{"formula": "B32 LiZn", "xc": "r²SCAN", "Debye temperature ΘD from the average sound velocity [K]": 364.5}
{"formula": "RbInTe2", "sg": "No. 140", "xc": "GGA-PBEsol", "Debye temperature ΘD from the average sound velocity [K]": 142.2}
{"formula": "SrSn3Te4", "sg": "No. 221", "xc": "GGA-PBEsol", "Debye temperature ΘD from the average sound velocity [K]": 204.7}
{"formula": "hcp Ru", "sg": "P63/mmc", "xc": "GGA-PBEsol", "Debye temperature ΘD from the average sound velocity [K]": 575.1, "experimental value": "Debye temperature 600 K (hexagonal)"}